Simulation summary

elementary step CoO(CH2CHCH2)* + * → CoO* + CH2CHCH2* on Co(0001) by rev-vdW-DF2 => Co-C distance in the transition state (breaking bond) 2.92 Å, magnitude of the transition state's imaginary frequency (rigid slab) 158 cm-1, net Bader charge on the adsorbate in the transition state -1.17 e, zero-point correction to the forward barrier -0.08 eV